DFT results

Calculations on a Ga atom (bonded to 3 C) of gaseous tris(tert-butyl)gallium (Ga(tBu)3) (molecule in isolation) with r2SCAN+rVV10 yield a gallium–carbon bond length of 2.02 Å.